Relaxed structures from a DFT study of C on N's site next to a vacancy of N in AlN (P63mc)

They can include metastable forms, forms that only their symmetry keeps from distorting, and reference structures, such as a clean host or a free molecule. Many lattices were held, and may come from another functional. Learned potentials proposed many of the starting structures, and made any amorphous part.

A supercell with the defect (36 Al, 1 C and 34 N atoms, charge +1, net moment 1 μB), relaxed in r2SCAN:
71
Lattice="-7.7678 -2.6908 -4.9789 7.7678 2.6908 -4.9789 4.6607 -8.0725 4.9789" pbc="T T T"
N -1.566 -0.868 -8.063
N 1.564 -0.864 -8.056
Al 0.003 -1.749 -7.453
N 4.664 -4.491 -5.573
N -3.108 -1.795 -5.567
N 3.093 -1.794 -5.576
N 4.658 0.905 -5.566
N -1.616 -4.508 -5.54
N -0.008 -1.732 -5.542
Al 4.673 -6.285 -4.969
Al -3.148 -3.58 -4.961
Al -0.155 -3.499 -5.037
Al -1.577 -0.873 -4.966
Al 1.55 -0.875 -4.964
Al 4.673 -0.882 -4.979
Al 6.227 1.769 -4.974
Al 1.56 -6.45 -4.921
Al 3.26 -3.5 -4.918
N -4.611 -6.282 -3.091
N -1.543 -6.288 -3.074
N 1.553 -6.27 -3.081
N 4.658 -6.281 -3.08
N 7.773 -6.264 -3.076
N -3.117 -3.585 -3.069
N 0.008 -3.596 -3.148
N 3.099 -3.592 -3.077
N 6.191 -3.612 -3.082
N -1.557 -0.904 -3.074
N 1.55 -0.892 -3.077
N 4.626 -0.906 -3.085
C 7.759 -0.893 -2.974
Al 9.355 -1.811 -2.768
Al -3.085 -7.189 -2.497
Al -0.009 -7.187 -2.479
Al 3.121 -7.175 -2.481
Al 6.225 -7.161 -2.49
Al -4.676 -4.481 -2.502
Al -1.561 -4.489 -2.507
Al 1.54 -4.479 -2.498
Al 4.666 -4.507 -2.479
Al 7.764 -4.472 -2.505
Al -3.113 -1.79 -2.486
Al 0 -1.794 -2.507
Al 3.088 -1.775 -2.477
Al 6.173 -1.816 -2.473
Al 4.669 0.891 -2.492
N -1.554 -9.865 -0.589
N 0.003 -7.179 -0.589
N 3.11 -7.169 -0.593
N 6.218 -7.165 -0.59
N -1.555 -4.484 -0.61
N 1.561 -4.49 -0.596
N 4.665 -4.493 -0.591
N 7.766 -4.47 -0.597
N 10.884 -4.484 -0.596
N -0.001 -1.801 -0.612
N 3.089 -1.795 -0.587
Al -0.001 -8.974 0.005
Al -1.531 -6.267 0.004
Al 1.559 -6.293 -0.027
Al 4.664 -6.282 0.004
Al 7.762 -6.29 0.005
Al -0.004 -3.586 0.028
Al 3.124 -3.583 -0.029
Al 6.202 -3.594 0.016
Al 1.539 -0.897 0.006
N 1.584 -6.315 1.889
N 4.669 -6.285 1.902
N 7.773 -6.276 1.899
Al 3.129 -7.193 2.482
Al 6.222 -7.176 2.494

A supercell with the defect (36 Al, 1 C and 34 N atoms, charge +1, net moment 1 μB), relaxed in HSE06:
71
Lattice="-7.7678 -2.6908 -4.9789 7.7678 2.6908 -4.9789 4.6607 -8.0725 4.9789" pbc="T T T"
N -1.566 -0.867 -8.063
N 1.564 -0.863 -8.056
Al 0.003 -1.749 -7.454
N 4.664 -4.49 -5.573
N -3.108 -1.795 -5.567
N 3.093 -1.794 -5.576
N 4.658 0.905 -5.566
N -1.616 -4.508 -5.539
N -0.008 -1.733 -5.541
Al 4.673 -6.285 -4.969
Al -3.149 -3.58 -4.962
Al -0.162 -3.495 -5.033
Al -1.577 -0.872 -4.967
Al 1.55 -0.876 -4.964
Al 4.674 -0.881 -4.979
Al 6.228 1.768 -4.975
Al 1.56 -6.457 -4.918
Al 3.266 -3.497 -4.915
N -4.61 -6.282 -3.09
N -1.542 -6.289 -3.073
N 1.553 -6.269 -3.081
N 4.658 -6.281 -3.08
N 7.773 -6.263 -3.076
N -3.117 -3.584 -3.069
N 0.008 -3.597 -3.148
N 3.099 -3.592 -3.077
N 6.191 -3.612 -3.082
N -1.558 -0.905 -3.074
N 1.55 -0.892 -3.077
N 4.625 -0.906 -3.085
C 7.761 -0.894 -2.972
Al 9.356 -1.811 -2.772
Al -3.084 -7.19 -2.497
Al -0.008 -7.187 -2.478
Al 3.121 -7.175 -2.481
Al 6.225 -7.16 -2.491
Al -4.677 -4.482 -2.503
Al -1.561 -4.489 -2.508
Al 1.54 -4.479 -2.496
Al 4.667 -4.508 -2.479
Al 7.764 -4.471 -2.506
Al -3.113 -1.79 -2.487
Al 0 -1.794 -2.508
Al 3.088 -1.775 -2.477
Al 6.173 -1.816 -2.475
Al 4.67 0.89 -2.493
N -1.554 -9.865 -0.588
N 0.003 -7.179 -0.589
N 3.11 -7.168 -0.593
N 6.218 -7.165 -0.59
N -1.556 -4.484 -0.611
N 1.561 -4.49 -0.594
N 4.665 -4.493 -0.591
N 7.767 -4.469 -0.597
N 10.884 -4.483 -0.595
N -0.001 -1.801 -0.613
N 3.088 -1.795 -0.587
Al -0.001 -8.974 0.005
Al -1.529 -6.267 0.004
Al 1.559 -6.294 -0.028
Al 4.664 -6.282 0.004
Al 7.762 -6.291 0.004
Al -0.006 -3.585 0.028
Al 3.125 -3.582 -0.03
Al 6.203 -3.595 0.016
Al 1.537 -0.898 0.006
N 1.585 -6.315 1.889
N 4.67 -6.285 1.903
N 7.773 -6.276 1.899
Al 3.13 -7.194 2.481
Al 6.223 -7.177 2.494

A supercell with the defect (36 Al, 1 C and 34 N atoms, charge +1, net moment 1 μB), relaxed in PBEsol:
71
Lattice="-7.7678 -2.6908 -4.9789 7.7678 2.6908 -4.9789 4.6607 -8.0725 4.9789" pbc="T T T"
N -1.567 -0.868 -8.064
N 1.564 -0.862 -8.058
Al 0.003 -1.739 -7.453
N 4.661 -4.492 -5.573
N -3.108 -1.796 -5.568
N 3.091 -1.794 -5.577
N 4.657 0.904 -5.566
N -1.615 -4.51 -5.54
N -0.004 -1.731 -5.543
Al -0.133 -3.511 -5.057
Al 4.674 -6.286 -4.97
Al -3.145 -3.58 -4.961
Al -1.576 -0.876 -4.966
Al 1.553 -0.872 -4.965
Al 4.671 -0.885 -4.982
Al 6.224 1.771 -4.977
Al 1.56 -6.423 -4.932
Al 3.236 -3.512 -4.928
N 0.011 -3.598 -3.156
N -4.609 -6.281 -3.086
N -1.542 -6.288 -3.072
N 1.553 -6.265 -3.082
N 4.657 -6.283 -3.08
N 7.774 -6.262 -3.077
N -3.116 -3.584 -3.067
N 3.095 -3.594 -3.078
N 6.188 -3.613 -3.084
N -1.557 -0.907 -3.073
N 1.549 -0.892 -3.076
N 4.624 -0.906 -3.086
C 7.759 -0.893 -2.958
Al 9.361 -1.814 -2.737
Al -3.083 -7.191 -2.497
Al -0.006 -7.186 -2.48
Al 3.117 -7.173 -2.483
Al 6.225 -7.158 -2.491
Al -4.676 -4.481 -2.503
Al -1.557 -4.487 -2.512
Al 1.538 -4.479 -2.493
Al 4.662 -4.508 -2.482
Al 7.762 -4.471 -2.506
Al -3.114 -1.79 -2.486
Al 0.001 -1.799 -2.511
Al 3.087 -1.778 -2.479
Al 6.164 -1.821 -2.472
Al 4.669 0.889 -2.494
N -1.553 -9.866 -0.589
N 0.002 -7.178 -0.588
N 3.108 -7.17 -0.593
N 6.22 -7.161 -0.59
N -1.551 -4.481 -0.609
N 1.559 -4.49 -0.592
N 4.663 -4.494 -0.591
N 7.766 -4.465 -0.599
N 10.884 -4.482 -0.596
N -0.001 -1.805 -0.61
N 3.09 -1.796 -0.586
Al 0 -8.974 0.004
Al -1.535 -6.267 0.002
Al 1.558 -6.292 -0.023
Al 4.663 -6.283 0.002
Al 7.765 -6.285 0.004
Al -0.001 -3.589 0.034
Al 3.122 -3.584 -0.025
Al 6.201 -3.596 0.016
Al 1.539 -0.897 0.004
N 1.585 -6.317 1.894
N 4.67 -6.286 1.901
N 7.775 -6.275 1.9
Al 3.132 -7.196 2.481
Al 6.224 -7.176 2.493

A supercell with the defect (36 Al, 1 C and 34 N atoms, charge +1, net moment 1 μB), relaxed in RPBE:
71
Lattice="-7.7678 -2.6908 -4.9789 7.7678 2.6908 -4.9789 4.6607 -8.0725 4.9789" pbc="T T T"
N -1.567 -0.868 -8.064
N 1.565 -0.862 -8.059
Al 0.004 -1.738 -7.453
N 4.656 -4.493 -5.574
N -3.107 -1.797 -5.568
N 3.088 -1.797 -5.577
N 4.656 0.903 -5.566
N -1.612 -4.511 -5.54
N -0.002 -1.732 -5.543
Al -0.119 -3.519 -5.071
Al 4.673 -6.286 -4.969
Al -3.142 -3.581 -4.961
Al -1.575 -0.878 -4.966
Al 1.553 -0.872 -4.964
Al 4.67 -0.888 -4.983
Al 6.223 1.773 -4.978
Al 1.56 -6.408 -4.939
Al 3.223 -3.52 -4.936
N 0.014 -3.6 -3.163
N -4.612 -6.282 -3.08
N -1.543 -6.288 -3.072
N 1.553 -6.263 -3.087
N 4.657 -6.283 -3.079
N 7.774 -6.262 -3.077
N -3.115 -3.585 -3.066
N 3.092 -3.595 -3.083
N 6.187 -3.613 -3.085
N -1.556 -0.907 -3.072
N 1.55 -0.892 -3.075
N 4.625 -0.907 -3.087
C 7.76 -0.894 -2.949
Al 9.361 -1.814 -2.714
Al -3.083 -7.192 -2.497
Al -0.004 -7.184 -2.482
Al 3.116 -7.172 -2.484
Al 6.225 -7.158 -2.491
Al -4.676 -4.48 -2.503
Al -1.554 -4.486 -2.514
Al 1.537 -4.478 -2.494
Al 4.659 -4.507 -2.483
Al 7.761 -4.47 -2.506
Al -3.114 -1.79 -2.487
Al 0.002 -1.802 -2.513
Al 3.088 -1.781 -2.48
Al 6.164 -1.822 -2.472
Al 4.67 0.889 -2.494
N -1.553 -9.865 -0.59
N 0.002 -7.177 -0.588
N 3.106 -7.17 -0.592
N 6.221 -7.16 -0.59
N -1.549 -4.48 -0.608
N 1.558 -4.489 -0.593
N 4.661 -4.493 -0.591
N 7.767 -4.461 -0.599
N 10.883 -4.478 -0.597
N -0.002 -1.807 -0.608
N 3.091 -1.798 -0.586
Al 0.001 -8.974 0.003
Al -1.538 -6.267 0.001
Al 1.557 -6.289 -0.019
Al 4.662 -6.283 0.001
Al 7.767 -6.282 0.004
Al 0.001 -3.59 0.04
Al 3.119 -3.585 -0.021
Al 6.2 -3.596 0.016
Al 1.54 -0.897 0.003
N 1.584 -6.314 1.899
N 4.67 -6.286 1.9
N 7.775 -6.274 1.9
Al 3.132 -7.195 2.481
Al 6.224 -7.176 2.492
